compound, system, method, remark, result
N2H4 on amorphous InGaZnO4 with 6.9 OH/nm², associative (non-dissociative) adsorption at 0.86 nm⁻², r2SCAN+rVV10, "one small patch, and a learned potential made the glass; the surface is metastable, as it has a lower form", "shortest N_ads–Ga_surf bond distance 2.12 Å; N-H(ads)···O hydrogen bond length (shortest, H···O) 2.06 Å; largest change in N-H bond length on adsorption 0.011 Å; largest N-N bond length change, adsorbed minus free molecule 0.009 Å"
NH3 on β-Ga2O3(010) with a fluorinated surface of 2.9 terminal and 8.7 bridging F per nm², associative (non-dissociative) adsorption at 0.73 nm⁻², r2SCAN+rVV10, "the surface is metastable, as it has a lower form; a bond of the surface opens", "shortest N_ads–Ga_surf bond distance 1.97 Å; N-H(ads)···F hydrogen bond length (shortest, H···F) 1.79 Å; largest change in N-H bond length on adsorption 0.016 Å"